DFT results

## InAs in F-43m, (110) equi-biaxial tensile straining with free Poisson relaxation perpendicular to the plane
r2SCAN results
lowest phonon frequency at 14% biaxial strain (small-supercell wavevectors, translational modes excluded, negative if imaginary): 1.00 THz

## IrO$_{2}$ in P4$_{2}$/mnm, rutile-type structure, uniaxial tension along [110], other stresses relaxed
r2SCAN results
minimum phonon frequency over q-points commensurate with a small supercell at a tensile strain of 10% (excluding acoustic modes at Γ, imaginary given as negative): 2.56 THz
minimum phonon frequency over q-points commensurate with a small supercell at a tensile strain of 12.5% (excluding acoustic modes at Γ, imaginary given as negative): 2.15 THz

## WC in P-6m2, WC-type structure, under a constant hydrostatic pressure of 8 GPa, in shear on (0001) along [1-100], other stresses relaxed, stress and strain counted from the hydrostatic state
r2SCAN results
lowest phonon frequency at 14% shear strain (small-supercell wavevectors, translational modes excluded, negative if imaginary): 4.09 THz

## ZrN in Fm-3m, relaxed (110)[1-10] shear, constant hydrostatic P = 4 GPa, stress and strain measured from the pressurized state
r2SCAN results
lowest phonon frequency at 10.5% shear strain (small-supercell wavevectors, translational modes excluded, negative if imaginary): 2.50 THz

## CoSi in P213, B20 structure, in tension along [100], other stresses relaxed
r2SCAN results
minimum phonon frequency over q-points commensurate with a small supercell at a tensile strain of 20% (excluding acoustic modes at Γ, imaginary given as negative): 3.29 THz

## HfC in Fm-3m, under [110] uniaxial tensile stress
r2SCAN results
remark: past the first instability in r2SCAN
minimum phonon frequency over q-points commensurate with a small supercell at a tensile strain of 17.5% (excluding acoustic modes at Γ, imaginary given as negative): -3.30 THz
minimum phonon frequency over q-points commensurate with a small supercell at a tensile strain of 20% (excluding acoustic modes at Γ, imaginary given as negative): -6.24 THz
minimum phonon frequency over q-points commensurate with a small supercell at a tensile strain of 22.5% (excluding acoustic modes at Γ, imaginary given as negative): -7.95 THz

## MgF$_{2}$ in P4$_{2}$/mnm, rutile-type lattice, shear plane (001), shear direction [010], with relaxation of all other stresses
r2SCAN results
lowest phonon frequency at 33.2% shear strain (small-supercell wavevectors, translational modes excluded, negative if imaginary): 3.39 THz

## RhSi in P2$_{1}$3, B20 structure, uniaxial tension along [110]
r2SCAN results
lowest Γ-point optical phonon frequency at 10% tension (imaginary given as negative): 1.86 THz